Q: What does hybrid DFT (HSE06) give for an Al atom (bonded to 4 O at 1.71 to 1.81 Å; 2.5 Å from the defect's centre; 4.2 Å into the amorphous Al2O3 from the interface at the N face (000-1) of Al0.25Ga0.75N) at an O vacancy (charge +1; spin moment 1 μB; 3.2 Å into the amorphous Al2O3 from the interface at the N face (000-1) of Al0.25Ga0.75N) in a stack of Al₂O₃/Al₀.₂₅Ga₀.₇₅N(0001) stack (remark: one small model of the interface; the glass has partly ordered)?
A: The IAO partial charge on Al in the ground state is 1.32 e.

Q: What does hybrid DFT (HSE06) give for an Al atom (bonded to 4 O at 1.81 to 2.05 Å and 1 N at 1.90 Å; bonded to the added N; 2.1 Å into the amorphous Al2O3 from the interface) at an O vacancy with added NH (charge 0; at the interface) in a stack of Al₂O₃ on InGaZn₄O₇ (both amorphous) (remark: one small model of the interface; includes a wider rearrangement of the stack; atoms move off their sites)?
A: The IAO partial charge on Al in the ground state is 1.27 e.

Task: estimate the hybrid DFT (HSE06) result for an Al atom (bonded to 3 O at 1.72 to 1.77 Å and 1 N at 1.87 Å; bonded to the added N; 0.5 Å into the amorphous Al2O3 from the interface) at an O vacancy with added N (charge +1; 0.1 Å into the amorphous InGaZnO4 from the interface) in a stack of amorphous Al2O3 on amorphous InGaZnO4 (remark: one small model of the interface; includes a wider rearrangement of the stack).
Answer: IAO partial charge on Al in the ground state 1.30 e

Q: What does hybrid DFT (HSE06) give for an Al atom (bonded to 1 H at 1.77 Å and 4 N at 1.92 to 2.00 Å; bonded to the added H; 4.2 Å into the Al0.25Ga0.75N from the interface at the Ga face (0001) of GaN) at interstitial H (charge -1; 4.8 Å into the Al0.25Ga0.75N from the interface at the Ga face (0001) of GaN) in a stack of Al₀.₂₅Ga₀.₇₅N grown pseudomorphically on GaN(0001) (remark: one small model of the interface; the alloy is an ordered stand-in)?
A: The IAO partial charge on Al in the ground state is 1.03 e.

Task: estimate the hybrid DFT (HSE06) result for an Al atom (bonded to 4 O at 1.71 to 1.93 Å; 2.0 Å into the amorphous Al2O3 from the interface) in a stack of Al₂O₃/Si(001) stack (remark: one small model of the interface).
Answer: IAO partial charge on Al in the ground state 1.32 e

Q: What does hybrid DFT (HSE06) give for an Al atom (bonded to 4 O at 1.75 to 1.79 Å; 5.6 Å into the amorphous Al2O3 from the interface) in a stack of Al₂O₃/In₀.₅Ga₀.₅As(110) stack (remark: one small model of the interface; the alloy is an ordered stand-in)?
A: The IAO partial charge on Al in the ground state is 1.33 e.

Task: estimate the hybrid DFT (HSE06) result for an Al atom (bonded to 5 O at 1.77 to 1.95 Å; 4.9 Å into the amorphous Al2O3 from the interface) in a stack of orthorhombic Hf₀.₅Zr₀.₅O₂(100) film on an amorphous Al₂O₃ substrate (remark: one small model of the interface; the alloy is an ordered stand-in).
Answer: IAO partial charge on Al in the ground state 1.31 e

Q: What does hybrid DFT (HSE06) give for an Al atom (bonded to 5 O at 1.81 to 1.94 Å; 5.3 Å into the amorphous Al2O3 from the interface) in a stack of amorphous Al2O3 on ZnO(11-20) (remark: one small model of the interface)?
A: The IAO partial charge on Al in the ground state is 1.31 e.